Simulation summary

- otherwise H-covered Si(001)-2×1, reaction SiH2Cl2(g) → SiH2Cl* + Cl* (dissociative adsorption) at neighbouring atoms of two dimers in one row (bare Si and bare Si), 2.36 nm² cell: HSE06-D3(BJ)//r²SCAN+rVV10 (remark: not checked against measurements) adsorption energy before reaction, E(adsorbed) − E(separated) -0.54 eV, reaction energy ΔE, separated reactants → product -2.74 eV
- bare α-quartz SiO2(0001), closed by siloxane bridges, etch step (*O)4Si + HF(g) → (*O)3SiF + *OH (HF breaking the Si-O back bond), surface area of 1.44 nm² per cell: r²SCAN+rVV10 (remark: not checked against measurements) E_ads of the reactant prior to reaction (more negative = stronger binding) -0.26 eV, ΔE_rxn (separated reactants → product) 1.00 eV